Simulation summary

* O₃ adsorbate on Rh(211): rev-vdW-DF2 (remark: some starts fell apart, so it may be short-lived) nearest-neighbour O_ads–Rh_surf distance 1.93 Å, longest intra-adsorbate O-O bond length 1.41 Å